Formula	experimental value	Method	Length of lattice vector a [Å]	Unit-cell parameter c [Å]
kesterite Cu2ZnSnS4	a = 5.434, c = 10.856 Å (kesterite, single crystal, single-crystal XRD)	r2SCAN+D3	5.383	10.763